At the r²SCAN level, Y₆Rh₂O in P2₁/c shows an atomic volume of 23.6 A^3/atom.
At the r2SCAN+rVV10 level, BaSrPdGa in R3m shows a 450 nm reflectance of 50 %, a 550 nm reflectance of 60 %, a 633 nm reflectance of 58 % and a 650 nm reflectance of 59 %.
Experimentally, K3Fe(CN)6 (P21/c) has a density of 1.84 g/cm³ (monoclinic). At the r²SCAN level, monoclinic tripotassium hexacyanoferrate shows a shear modulus G of 4.7 GPa, a Young's modulus of 12.9 GPa, a Poisson's ratio ν of 0.39, a mass per unit volume of 1.88 g cm⁻³, a bulk modulus of elasticity of 18.6 GPa and a universal anisotropic index of 6.7.
According to HSE, Na2BeGeAs2 in P3m1 has a calculated band gap of 1.57 eV.